Calculated properties

Within ωB97M-V/SMD//B3LYP-D4, the first TS in the Zr-O bond-breaking reaction of HF2⁻(aq) with the ZrO2 model cluster Zr(OH)3-OZr(OH)3 (6 further explicit waters, etchant at 1 mol/L, a path on which the metal first binds the new group; at this point: Zr-F forms) is found to have a Wiberg bond index of the Zr–O bond to the leaving group of 0.46, an IAO-derived charge of the zirconium center of 1.74 e, a leaving-oxygen IAO charge of -0.82 e and a Wiberg bond order of the Zr–F bond being formed of 0.16.